First-principles data

When the (0001) face of Ba2O8SrV2 (R-3m, no. 166) is calculated with DFT-r2SCAN, the ionization potential (IP) is 4.37 eV.
We ran r2SCAN+rVV10 on the (1 1 0) face of Bi2MgSn (I-42d, no. 122) and found that its ionization potential (IP) is 4.61 eV.
We ran DFT-r2SCAN on the (1 1 0) face of inverse trirutile Cr2O6Te and found that its ionization potential (IP) is 6.65 eV.
We ran r2SCAN+rVV10 on the (0001) face of 1T-S2Ti and found that its ionization potential (IP) is 6.09 eV.
We ran r2SCAN+U on the (10-10) face of Fe3Li2O8Sb (P63mc, no. 186) and found that its ionization potential (IP) is 5.69 eV.
We ran DFT-r2SCAN on the (012) surface of SrNb2O6 (P21/c) and found that its ionization potential (IP) is 6.07 eV.
When the (01-12) face of Ag2BaMnO8V2 (P-3, no. 147) is calculated with r2SCAN+U, the ionization potential (IP) is 5.77 eV.
We ran r2SCAN+rVV10 on the (0 0 1) face of Ag2S3Si (P21/c, no. 14) and found that its ionization potential (IP) is 5.74 eV.